Simulation summary

Sn5C3Ge2 in P3m1, #156 | optB88-vdW (remark: doubtful: it includes the strain energy of another functional's geometry) | E_f 0.70 eV per atom
Li2VSe2 in Fmm2, #42 | PET-OMat-S (machine-learned potential) | E_f -0.79 eV per atom
Fe5Pt3Ni2 in P4/mmm | PBEsol | E_f -0.11 eV per atom
CaZn2Sb2 in P-3m1 | LAK (remark: doubtful: it includes the strain energy of another functional's geometry) | E_f -0.48 eV per atom
HfWS8 in P422 | RPBE | E_f -0.36 eV per atom
Ru6PtNiSi4 in Pm, #6 | PET-OMat-S (machine-learned potential) | E_f -0.42 eV per atom
RhCoPt2 in C2/m, #12 | PBEsol | E_f 0.01 eV per atom
grattarolaite (Fe3PO7) | PBEsol (remark: not the ground state) | E_f -1.50 eV per atom